Computed values

- SnNiZr in Cmcm, no. 63: SCAN+rVV10 D(E) averaged from about 0.2 eV below to about 0.2 eV above E$_{F}$ 0.703 states/eV per atom
- CrSrF$_{6}$ in Fm-3m, no. 225: DFT-LDA D(E) averaged from about 0.2 eV below to about 0.2 eV above E$_{F}$ 0.970 states/eV per atom, spin polarization ratio near the Fermi energy 100 %, maximum site-projected spin moment 1.840 μB
- NiPt$_{6}$Fe in P4/mmm, no. 123, (001) biaxial strain, ε = -2%: GGA-PBEsol D(E) averaged from about 0.2 eV below to about 0.2 eV above E$_{F}$ 1.127 states/eV per atom, maximum site-projected spin moment 3.093 μB, strain energy per atom 13.17 meV/atom, half-trace of the in-plane stress tensor (compression negative) -7.720 GPa
- SrNiPdSi in P-6m2: HSE06 hybrid DFT D(E) averaged from about 0.2 eV below to about 0.2 eV above E$_{F}$ 0.451 states/eV per atom
- OsMnSi$_{2}$ in P2$_{1}$, no. 4: mTASK D(E) averaged from about 0.2 eV below to about 0.2 eV above E$_{F}$ 0.167 states/eV per atom, spin polarization ratio near the Fermi energy -78.00 %, maximum site-projected spin moment 3.161 μB
- CaIn2Sb in P4/mmm: HSE06 hybrid DFT D(E) averaged from about 0.2 eV below to about 0.2 eV above E$_{F}$ 0.398 states/eV per atom, C$_{11}$ 45.48 GPa, C$_{12}$ 41.04 GPa, C$_{13}$ 32.02 GPa, C$_{33}$ 38.37 GPa, C$_{44}$ 13.39 GPa
- ordered Ta$_{0.8}$Nb$_{0.2}$W in P4/mmm, no. 123: WC D(E) averaged from about 0.2 eV below to about 0.2 eV above E$_{F}$ 0.700 states/eV per atom
- ZrTiV3Ni in R3m: HSE06 hybrid DFT D(E) averaged from about 0.2 eV below to about 0.2 eV above E$_{F}$ 0.624 states/eV per atom
- Lu2IrCo in P4/mmm: LAK D(E) averaged from about 0.2 eV below to about 0.2 eV above E$_{F}$ 0.346 states/eV per atom, average electron speed at the Fermi level 5.609 10⁵ m/s, spin polarization ratio near the Fermi energy 0.71 %, maximum site-projected spin moment 1.446 μB
- InCuAg$_{2}$S$_{4}$ in I-42m, no. 121, (001) biaxial strain, ε = -0.8%: GGA-PBEsol (remark: doubtful: the average over energy may be far from the value at the Fermi level itself, and can even change the other way) D(E) averaged from about 0.2 eV below to about 0.2 eV above E$_{F}$ 0.649 states/eV per atom
- GaAlPd$_{5}$Ag in I4mm, no. 107, at the lattice parameters of MgPd$_{5}$AlGa: r2SCAN meta-GGA D(E) averaged from about 0.2 eV below to about 0.2 eV above E$_{F}$ 0.360 states/eV per atom
- PtGe$_{2}$ in Pnnm, no. 58: rev-vdW-DF2 D(E) averaged from about 0.2 eV below to about 0.2 eV above E$_{F}$ 0.389 states/eV per atom, G$_{H}$ 48.67 GPa, Young's modulus (Voigt–Reuss–Hill average) 126.6 GPa, Voigt-Reuss-Hill Poisson ratio ν$_{VRH}$ 0.301, speed of sound (longitudinal, polycrystalline) 4.094 km/s, aggregate shear-wave velocity V$_{S}$ 2.185 km/s
- SrAg4Zn in P-6m2, +3% biaxial strain in the (0001) plane: r2SCAN+SOC D(E) averaged from about 0.2 eV below to about 0.2 eV above E$_{F}$ 0.394 states/eV per atom, strain energy per atom 10.81 meV/atom, half-trace of the in-plane stress tensor (compression negative) 2.554 GPa
- Au$_{2}$Nb in P6/mmm, no. 191, under biaxial strain of +3% in the (0001) plane, other dimensions fixed: rMS-RPBEl D(E) averaged from about 0.2 eV below to about 0.2 eV above E$_{F}$ 0.325 states/eV per atom, strain energy per atom 41.49 meV/atom, half-trace of the in-plane stress tensor (compression negative) 12.26 GPa
- PtFe$_{2}$ in P-3m1, no. 164: optB86b-vdW D(E) averaged from about 0.2 eV below to about 0.2 eV above E$_{F}$ 1.234 states/eV per atom, spin polarization ratio near the Fermi energy -76.49 %, maximum site-projected spin moment 2.797 μB
- TiTaRh5Pt in Pmm2: BLYP D(E) averaged from about 0.2 eV below to about 0.2 eV above E$_{F}$ 0.682 states/eV per atom